Simulation summary

We ran r²SCAN on RbSc(SO4)2 (space group P-3m1) and found that its density is 2.80 g/cm³.
When Ga₂Sn₄Sr (space group Cmmm) is calculated with r²SCAN (remark: elastically unstable), the density is 6.06 g/cm³.
We ran r²SCAN on IrNd₃O₇ (space group Pm) and found that its density is 7.90 g/cm³.
When alpha-Co₃Sn₂ is calculated with r²SCAN, the density is 9.00 g/cm³.
We ran r²SCAN on Ca6InN5 (space group P63/mcm) (remark: elastically unstable) and found that its density is 3.18 g/cm³.
We ran r²SCAN on andalusite-type Al₂GeO₅ and found that its density is 3.79 g/cm³.
We ran r²SCAN+U on beta-RbMnCl₃·2H₂O and found that its density is 2.63 g/cm³. As measured, it has a density of 2.6 g/cm³ (β, 293 K, flotation).
When AgNi₂Y₅ (space group I4/mcm) is calculated with r²SCAN (remark: elastically unstable), the density is 5.78 g/cm³.
We ran r²SCAN+U on BaCo₂O₆Sr (space group P6̄m2) and found that its density is 5.77 g/cm³.
When Fe₄NbSi₂ (space group P4₂/mnm) is calculated with r²SCAN, the density is 6.95 g/cm³.
When Cu4Zr7S16 (space group R3m) is calculated with r²SCAN, the density is 4.10 g/cm³.
We ran r²SCAN on AlCu₃ (space group P4/mmm) and found that its density is 7.45 g/cm³.